Simulation summary

With r2SCAN, we obtain for monoclinic SrPt4Sb6 in C2/c a cell volume per atom of 24.5 Å³ per atom.